DFT results

At the PET-MAD-S 1.6 (machine-learned potential) level, ordered Mg0.5Zn0.5S in P-4m2 shows a ΔH_mix relative to ZnS (F-43m) and MgS (F-43m) of 13.82 meV/atom.